{"formula": "Ag2GeHgS3Te", "sg": "Cm, #8", "case": "(010) surface plane, slab thickness = 12.0 Å", "xc": "DFT (PBEsol)", "electron affinity (EA) [eV]": 4.83}
{"formula": "Ba2GaPdRh", "sg": "P4/nmm, #129", "xc": "r2SCAN-L", "remark": "doubtful", "DOS within ~0.2 eV of E_F [states/eV per atom]": 0.406}
{"formula": "Cu3InSe4Ti", "sg": "P-43m, #215", "xc": "rMS-RPBEl", "effective mass of electrons [m_0]": 1.09}
{"formula": "O5VY2", "sg": "C2/c, #15", "case": "Sb_V center, substituted fraction x = 1/4", "xc": "r2SCAN+rVV10", "total spin magnetic moment of the cell [Bohr magnetons]": 2, "highest spin magnetic moment among all atomic sites [Bohr magnetons]": 0.770}
{"formula": "CuLaNi4", "sg": "F-43m, #216", "case": "Ag_Cu center, substituted fraction x = 1/4", "xc": "rMS-RPBEl", "DOS within ~0.4 eV of E_F [states/eV per atom]": 0.949}
{"formula": "ordered Zr0.5Ti0.5FeH", "sg": "C2/m, #12", "xc": "r2SCAN+rVV10", "remark": "doubtful: the cells may be in different spin or electronic states, so their differences needn't come from the stated change", "DOS within ~0.4 eV of E_F [states/eV per atom]": 0.571, "enthalpy of mixing ΔH_mix from the Pmma end members TiFeH and ZrFeH [meV atom⁻¹]": 89.95}
{"formula": "Al4AsN2P", "sg": "R3m, #160", "case": "Hg_Al center (site 4 of 4), substituted fraction x = 1/16", "xc": "DFT (PBEsol)", "DOS within ~0.4 eV of E_F [states/eV per atom]": 0.111}
{"formula": "Au2CoSc3", "sg": "P4/mmm, #123", "case": "Nb_Sc center (13-fold site), substituted fraction x = 1/12", "xc": "DFT (PBEsol)", "remark": "doubtful: two programs disagree under PBEsol", "total spin magnetic moment of the cell [Bohr magnetons]": 0.364}